First-principles data

When Fe migration by the interstitial mechanism in HfN (Fm-3m) is calculated with optB86b-vdW on r2SCAN geometries (remark: not checked against measurements), the migration energy for three-dimensional diffusion is 0.22 eV, the solution energy at the highest saddle point, relative to bulk Fe is 7.15 eV, the energy of the true interstitial relative to the lowest-energy configuration, in which it occupies a host site is 0.00 eV and the migration barrier for purely interstitial diffusion, without occupying a host lattice site is 0.22 eV. We ran RPBE+D4 on diffusion of the Mo vacancy along the coincidence interface of tetragonal MoSi2(110) with two sheets of graphene (coincidence lattice of 4:13 surface meshes, azimuthal rotation 13.9°, graphene strained by 2.1% and 1.8%) (remark: the same calculation in r2SCAN missed its lab check; an idealized interface) and found that its diffusion barrier along [-111] is 2.63 eV and its Em (in-plane, ⊥ [-111]) is 2.63 eV.